First-principles data

zinc-blende gallium phosphide, zinc substitutional on gallium adjacent to a phosphorus monovacancy, charge +1, spin 1/2, about C3v symmetry, nucleus: P with 4 Ga at 2.32 to 2.39 Å, 2.32 Å from the atom with the most spin, mean of 6 alike | HSE (remark: this charge is never the stable one; the isotropic part lacks core polarization) | principal ³¹P hyperfine value (smallest in size) 0.81 MHz | principal ³¹P hyperfine value (middle in size) 2.38 MHz | principal ³¹P hyperfine value (largest in size) 11.8 MHz